Calculations on the reaction Si-H + CH3OH → Si-OCH3 + H2 of one molecule with one Si-H bond in a-SiCN:H with 39 at.% H (modeled as Si36N22C28H54) (at one 1.49 Å bond picked for a low product, with the attacked Si bonded to 1 H, 1 N and 2 C, and the leaving H to 1 Si) with transition-state theory on r2SCAN+rVV10 (remark: not checked against measurements; the glass is a bond-switching model; no tunnelling or back reaction) yield a log10 of the prefactor in s⁻¹ (including the zero-point term, 900 °C) of 12.6.
With transition-state theory on r2SCAN+rVV10, we obtain for the reaction Si-O + HCl → Si-Cl + H-O of one molecule with one Si-O bond in organosilicate glass (SiCOH) with CH3/Si = 1/3 (Si30C10O55H30 model) (for one representative 1.62 Å Si–O bond, attacked Si coordinated by 4 O, leaving O by 2 Si, Si–O–Si angle 137°) (remark: not checked against measurements; the glass is a bond-switching model; the highest of 2 saddles; rough, as the saddle's unstable mode wasn't resolved; a higher saddle may lie on the way; no tunnelling or back reaction) a log10 of the prefactor in s⁻¹ (including the zero-point term, 900 °C) of 11.9.
With transition-state theory on r2SCAN+rVV10, we obtain for the reaction Si-O + HF → Si-F + H-O of one molecule with one Si-O bond in standard-density a-SiO2 network prepared by the bond-switch technique (for one representative 1.62 Å Si–O bond, attacked Si coordinated by 4 O, leaving O by 2 Si, Si–O–Si angle 157°) (remark: not checked against measurements; the glass is a bond-switching model; no tunnelling or back reaction) a log10 of the prefactor in s⁻¹ (including the zero-point term, 25 °C) of 12.9, a log10 of the rate constant in s⁻¹ (once the molecule is beside the bond, 400 °C) of 0.5, a log10 of the rate per bond in s⁻¹ (in equilibrium with the gas at 1 bar, 400 °C) of -3.8, a log10 of the prefactor in s⁻¹ (including the zero-point term, 400 °C) of 12.3, a log10 of the rate constant in s⁻¹ (once the molecule is beside the bond, 900 °C) of 5.3 and a log10 of the rate per bond in s⁻¹ (in equilibrium with the gas at 1 bar, 900 °C) of 0.1.
Calculations on the reaction Si-O + H2 → Si-H + H-O of one molecule with one Si-O bond in organosilicate glass (SiCOH) with CH3/Si = 2/3 (Si27C18O45H54 model) (site selected for a low-energy activated complex, Si–O distance 1.63 Å, first shell of 3 O and 1 C for the attacked Si and 2 Si for the leaving O, Si–O–Si = 134°) with transition-state theory on r2SCAN+rVV10 (remark: not checked against measurements; the glass is a bond-switching model; no tunnelling or back reaction) yield a log10 of the prefactor in s⁻¹ (including the zero-point term, 25 °C) of 10.8, a log10 of the rate constant in s⁻¹ (once the molecule is beside the bond, 400 °C) of -7.0, a log10 of the rate per bond in s⁻¹ (in equilibrium with the gas at 1 bar, 400 °C) of -12.0, a log10 of the prefactor in s⁻¹ (including the zero-point term, 400 °C) of 10.7, a log10 of the rate constant in s⁻¹ (once the molecule is beside the bond, 900 °C) of 0.4 and a log10 of the rate per bond in s⁻¹ (in equilibrium with the gas at 1 bar, 900 °C) of -4.1.
With transition-state theory on r2SCAN+rVV10, we obtain for the reaction Si-C + HF → Si-F + H-C of one molecule with one Si-C bond in CH2-bridged OSG (SiCOH) with CH2 at 25% of the bridging sites (modeled as Si32C16O48H32) (single typical site: bond length 1.85 Å, Si under attack with 2 O and 2 C neighbors, departing C with 2 H and 2 Si neighbors and angles to the bond of 105°, 109° and 118°) (remark: not checked against measurements; the glass is a bond-switching model; no tunnelling or back reaction) a log10 of the prefactor in s⁻¹ (including the zero-point term, 900 °C) of 12.7.